DFT results

With DFT-HSE06, we obtain for the (010) surface of LiTlZnSe2 in C2/m (8.3 Å film) an IP of 5.4 eV.
With DFT-r2SCAN, we obtain for a BeCa2N2(100) slab in I4/mmm (thickness t = 3.5 Å) an IP of 1.8 eV.
Calculations on the (100) surface of Mg2HgZn2Se5 in I-4m2 (6.2 Å film) with SOGGA yield an IP of 5.3 eV.
With DFT-r2SCAN, we obtain for a (100) film of Rb2MgHF3 (about 10 Å thick ({100} on the underlying tetragonal axes), with Tl for the outermost Rb) an IP of 5.3 eV.
Calculations on an O6PbRuTe(11-20) slab in P312 (thickness t = 10.5 Å) with HSE03 yield an IP of 6.1 eV.
With DFT-HSE06, we obtain for an AsCa2GaGe(010) slab in P21/m (thickness t = 4.1 Å) an IP of 3.0 eV.
Calculations on an ordered Mg0.25Zn0.75Se0.75Te0.25(11-20) slab in R3m (thickness t = 6.2 Å) with DFT-PBEsol yield an IP of 5.6 eV.
With vdW-DF-C09, we obtain for an ordered Cs0.2Rb0.8Br(110) slab in I4/mmm (thickness t = 6.9 Å) an IP of 5.5 eV.